Simulation summary

Crystal; Space group; Case; Functional; Remark; E_surf [J/m^2]
LaAu2; Imma; (110) surface, 7.8 Å film; DFT-HSE06; doubtful: it includes the strain energy of another functional's geometry; 0.95
C3Cr2Ta2; C2/m, no. 12; (110) face, 8.6 Å thick layer; DFT (LDA); doubtful: it includes the strain energy of another functional's geometry; 3.69
BaO4S; Pnma, no. 62; (001) face, 3.6 Å thick layer; r2SCAN+D3(BJ); -; 0.52
BiGaO3; Pmc21, no. 26; (010) face, 11.8 Å thick layer; r2SCAN+rVV10; -; 1.37
Ag2Ca8Rh; C2/m, no. 12; (100) face, 8.7 Å thick layer; SOGGA; doubtful: it includes the strain energy of another functional's geometry; 0.70
Mo3Nb4V2; P-3m1, no. 164; (10-10) face, 7.8 Å thick layer; r2SCAN+SOC; -; 2.84
Ta2WB2; P4/mbm; (100) surface, 9.1 Å film; r2SCAN+SOC; -; 3.94
Cs2H4Pt; P42/mnm, no. 136; (100) face, 6.1 Å thick layer; vdW-DF3-opt1; doubtful: it includes the strain energy of another functional's geometry; 0.23